Computed values

With r²SCAN+rVV10 with HSE06 band edges, we obtain for S vacancy in Rb2S2 in P-62m (site 2e at 0 0 0.32, in the growth that favours it most) an E_f(q = 0, EF = E_VBM) of 0.13 eV and an E_f(q = -1, EF = E_VBM) of 3.22 eV.